DFT results

crystal & space group & method & lowest q = 0 optical phonon frequency ν$_{opt}$ (minus sign if imaginary) [1/cm] \\
\hline
Co3InN & Pm-3m & hybrid DFT (HSE06) & 172.6 \\